First-principles data

Within harmonic transition-state theory on rev-vdW-DF2, scission of surface-bound Mo(PF3)6 into surface-bound Mo(PF3)5 and PF3 on Mo(110) predosed with I to 3.4 atoms/nm² (1.75 nm² surface supercell) (remark: this method missed its lab check on clean surfaces' barriers; a ligand is bound by another atom than usual; the barrier may be too high, as the path starts above the reactants' lowest state; only an estimate, as no saddle converged) is found to have a base-10 logarithm of the forward reaction rate constant in s⁻¹ at 200 °C of -5.8, a base-10 logarithm of the forward reaction rate constant in s⁻¹ at 300 °C of -2.3 and a base-10 logarithm of the forward reaction rate constant in s⁻¹ at 400 °C of 0.2.